Task: estimate the r²SCANh result for MgBe10C4N2 (space group R-3m).
Answer: calculated bandgap energy 2.52 eV

Task: estimate the HSE06 result for SrCuMgGaSe4 (space group I-4).
Answer: calculated bandgap energy 1.88 eV

Q: What does HSE06 give for Bi2SeS2 (space group Pnma)?
A: The calculated bandgap energy is 1.39 eV.

Task: estimate the HSE06 result for alpha-GeTe.
Answer: calculated bandgap energy 0.80 eV
Experiment gives it an optical gap of 0.5 eV.

Q: What does DD-r²SCANH with spin-orbit coupling give for LiBaMgSiN3 (space group C2/m)?
A: The calculated bandgap energy is 4.18 eV.

Task: estimate the r2SCAN result for Ce3Ge2Si (space group Cmcm).
Answer: calculated bandgap energy 0.00 eV

Task: estimate the HSE06 result for Be3AsN (space group R3c).
Answer: calculated bandgap energy 1.40 eV

Task: estimate the DD-RSH-CAM with spin-orbit coupling result for PbSnF4 (space group P4/mmm).
Answer: calculated bandgap energy 5.39 eV
When PbSnF4 (fluorite, Fm-3m) is measured, the band gap is 3.5 eV (quenched to room temperature).